{"formula": "non-crystalline InGaZnO4", "case": "Zn atom (bonded to 4 O; 3.42 Å from the defect) at an O vacancy holding one H (charge +1; as H on metal; the missing O was bonded to 2 In and 1 Zn; nearest metals In at 2.1 Å, In at 2.1 Å, Zn at 2.3 Å, Ga at 2.9 Å and Zn at 3.1 Å)", "xc": "r2SCAN", "remark": "not checked against measurements; a learned potential made the glass; the structure isn't a minimum in HSE06; without the cell's charged background, about 0.2 eV higher per unit of positive charge; with the core hole its sign may differ", "initial-state Zn 1s binding energy relative to the average for zinc in the defect-free film [eV]": 0.00, "initial-state Zn 1s core-level binding energy shift relative to the same atom in the defect-free structure [eV]": -0.03}